First-principles data

We ran r2SCAN on HSE06 geometries on Ti substituting for Hf in m-HfO2 (charge -2, spin 1, about C1 symmetry, nucleus: Hf with 7 O at 1.97 to 2.29 Å, 3.92 Å from the atom with the most spin) (remark: hardly checked against measurements for such a metal; the isotropic part lacks core polarization) and found that its isotropic hyperfine coupling constant of ¹⁷⁷Hf is 1.92 MHz and its dipolar ¹⁷⁷Hf hyperfine coupling constant T (A∥ = a_iso + 2T) is -0.16 MHz.